When Nb3SeTe8 in C2/m (+2.25% shear strain between [100] and [010]) is calculated with r²SCAN+D3(BJ), the mean NN distance is 2.764 Å, the shortest Te nearest-neighbour distance is 2.735 Å and the longest Te bond length in the first coordination shell is 2.972 Å. When Ta4Nb4MnFe in Cmmm (+2.4% uniaxial strain along [010], other dimensions held) is calculated with r2SCAN, the mean NN distance is 2.754 Å, the shortest Fe nearest-neighbour distance is 2.711 Å and the longest Fe bond length in the first coordination shell is 2.714 Å. When SrZrN2 in R-3m (+3.6% biaxial strain in the (0001) plane, other dimensions held) is calculated with HSE06, the mean NN distance is 2.416 Å, the shortest Sr nearest-neighbour distance is 2.693 Å and the longest Sr bond length in the first coordination shell is 2.693 Å. When the titanium silicide Ti3Si4 in I4/mmm (lattice parameters set to W3Si4 values) is calculated with r2SCAN, the mean NN distance is 2.600 Å and the mean first-shell distance ⟨R⟩ for the Ti site is 2.767 Å. We ran r2SCAN on hexagonal ZnTe in P63mc (under +3.6% shear between [11-20] and [0001]) and found that its mean NN distance is 2.638 Å, its shortest Zn nearest-neighbour distance is 2.638 Å and its longest Zn bond length in the first coordination shell is 2.656 Å. We ran r2SCAN on NaLi2SbBr6 in R-3 (lattice parameters set to NaLi2AsBr6 values) and found that its mean NN distance is 2.698 Å and its average nearest-neighbor distance at the 6-coordinate Sb site is 2.799 Å. When TiMo4AlC2 in P-6m2 (on the lattice of TiNb4AlC2) is calculated with r2SCAN, the mean NN distance is 2.357 Å and the average nearest-neighbor distance at the 3-coordinate Mo site is 2.149 Å. We ran HSE06 on the lead cadmium sulfide PbCd3S4 in Cm (+3% equibiaxial strain in (100), other strain components zero) and found that its mean NN distance is 2.598 Å, its shortest Cd nearest-neighbour distance is 2.550 Å and its longest Cd bond length in the first coordination shell is 2.713 Å. When NiCu7 intermetallic in Fm-3m (lattice parameters set to PdCu7 values) is calculated with r2SCAN, the mean NN distance is 2.566 Å and the average nearest-neighbor distance at the 12-coordinate Ni site is 2.566 Å. We ran r2SCAN on Cd2Sn2As2BiSb in C2 (uniaxial [100] strain of +2.4%, laterally clamped) and found that its mean NN distance is 2.730 Å, its shortest Bi nearest-neighbour distance is 2.906 Å and its longest Bi bond length in the first coordination shell is 2.912 Å. We ran PBEsol on the rubidium gallium hydride Rb2GaH5 in I4mm (lattice parameters set to Rb2AuH5 values) and found that its mean NN distance is 1.993 Å and its average nearest-neighbor distance at the 4-coordinate Ga site is 1.708 Å. We ran HSE06 on the cesium rubidium bismuth sulfide CsRbBi2S4 in C2 (under +3.6% shear between [100] and [010]) and found that its mean NN distance is 2.751 Å, its shortest Cs nearest-neighbour distance is 3.445 Å and its longest Cs bond length in the first coordination shell is 3.555 Å. When the lithium titanium chloride Li2TiCl6 in R-3 (lattice parameters set to Li2HfCl6 values) is calculated with HSE06+D3, the mean NN distance is 2.395 Å and the average nearest-neighbor distance at the 6-coordinate Ti site is 2.344 Å. When Nb5Pd intermetallic in Cmmm (+2% equibiaxial strain in (010), other strain components zero) is calculated with r2SCAN, the mean NN distance is 2.808 Å, the shortest Nb nearest-neighbour distance is 2.784 Å and the longest Nb bond length in the first coordination shell is 3.387 Å. We ran r2SCAN on the nickel boride Ni2B in I4/mcm (+2% equibiaxial strain in (001), other strain components zero) and found that its mean NN distance is 2.132 Å, its shortest B nearest-neighbour distance is 2.107 Å and its longest B bond length in the first coordination shell is 2.145 Å. When BaB2PbO6 in R-3 (+3% equibiaxial strain in (10-10), other strain components zero) is calculated with r2SCAN, the mean NN distance is 1.601 Å, the shortest Ba nearest-neighbour distance is 2.756 Å and the longest Ba bond length in the first coordination shell is 2.806 Å. We ran r2SCAN on Na3Ca3P2Sb in P-62m (lattice parameters set to Na3Sr3P2Sb values) and found that its mean NN distance is 3.076 Å and its average nearest-neighbor distance at the 7-coordinate Ca site is 3.323 Å. We ran r2SCAN on Ga3AsSb2 in P63mc (lattice parameters set to Al3AsSb2 values) and found that its mean NN distance is 2.567 Å and its average nearest-neighbor distance at the 4-coordinate Ga site is 2.606 Å. We ran r2SCAN on the rubidium actinium telluride RbAcTe2 in P63/mmc (lattice parameters set to CsAcTe2 values) and found that its mean NN distance is 3.504 Å and its average nearest-neighbor distance at the 6-coordinate Rb site is 3.859 Å. We ran r2SCAN on Cd8S6TeSe in Pm (lattice parameters set to Hg8S6TeSe values) and found that its mean NN distance is 2.589 Å and its average nearest-neighbor distance at the 4-coordinate Cd site is 2.618 Å. We ran r2SCAN on CdPb4S5 in Immm (on the lattice of MgPb4S5) and found that its mean NN distance is 2.838 Å and its average nearest-neighbor distance at the 6-coordinate Cd site is 2.801 Å. When Si2CGe in Pmm2 (-2.25% uniaxial strain along [010], other dimensions held) is calculated with PBEsol, the mean NN distance is 2.055 Å. We ran r2SCAN on the zirconium tantalum carbide Zr2TaC2 in C2/c (lattice parameters set to Ti2TaC2 values) and found that its mean NN distance is 2.117 Å and its average nearest-neighbor distance at the 4-coordinate Zr site is 2.216 Å. When the tin zinc oxide Sn3ZnO4 in Pm is calculated with r2SCAN (remark: doubtful), the mean NN distance is 2.043 Å and the c is 8.363 Å. We ran r2SCAN on MgTiRuIr intermetallic in F-43m (+2% equibiaxial strain in (111), other strain components zero) and found that its mean NN distance is 2.658 Å, its shortest Ti nearest-neighbour distance is 2.651 Å and its longest Ti bond length in the first coordination shell is 2.714 Å. When HfTiSi2O8 in C222 (uniaxial [010] strain of -2.25%, laterally clamped) is calculated with r2SCAN, the mean NN distance is 1.797 Å, the shortest Hf nearest-neighbour distance is 1.984 Å and the longest Hf bond length in the first coordination shell is 2.097 Å. We ran r2SCAN on Ba2SrCaCu intermetallic in P4/mmm (lattice parameters set to Ba2SrCaAg values) and found that its mean NN distance is 3.410 Å and its average nearest-neighbor distance at the 6-coordinate Cu site is 3.188 Å. When La2SbSe in R-3m (lattice parameters set to La2AsSe values) is calculated with r2SCAN, the mean NN distance is 3.055 Å and the average nearest-neighbor distance at the 6-coordinate Sb site is 3.126 Å. When TiSeTe in F-43m (lattice parameters set to HfSeTe values) is calculated with r2SCAN, the mean NN distance is 2.677 Å and the average nearest-neighbor distance at the 6-coordinate Ti site is 2.721 Å. We ran HSE06 on Cd4Zn3S6Se in R3m (+1% equibiaxial strain in (0001), other strain components zero) and found that its mean NN distance is 2.460 Å, its shortest Se nearest-neighbour distance is 2.468 Å and its longest Se bond length in the first coordination shell is 2.601 Å. We ran r2SCAN on FrBe2BO3F2 in R32 (+2% equibiaxial strain in (0001), other strain components zero) and found that its mean NN distance is 1.640 Å, its shortest Fr nearest-neighbour distance is 3.080 Å and its longest Fr bond length in the first coordination shell is 3.080 Å. When Lu2OSeF2 in R-3m (+2% equibiaxial strain in (11-20), other strain components zero) is calculated with r2SCAN, the mean NN distance is 2.357 Å, the shortest F nearest-neighbour distance is 2.237 Å and the longest F bond length in the first coordination shell is 2.551 Å.